HSE06 ΔSCF on r2SCAN+rVV10 geometries run on bare (0001) surface of α-Al2O3, F atom (bonded to Al of the surface) of reacted HF (split into F (on Al) and H (on O)), coverage 0.73 × 10¹⁴ cm⁻² (remark: its lab check passed, but had no case like this; other products may be lower) finished: EB(F 1s) (adsorbate-free surface E_vac = 0, calibrated to one experimental line) = 689.48 eV